Compound, Symmetry, System, Functional, Volume [Å³/atom]
Ba4CoFeN4, "P21/m, No. 11", -, r2SCAN, 22.2
Bi2CdS4, "C2/m, No. 12", no spin, r²SCAN+rVV10, 24.4